- C26H24Cl2CoN8O10S2 (space group No. 2): r2SCAN+rVV10 ΔHf -0.1 eV atom⁻¹
- La6Zn7 (space group R-3m): DFT-r2SCAN worst-axis resistivity scaling figure of merit ρ0 × λ 18.4 ×10⁻¹⁶ Ω m²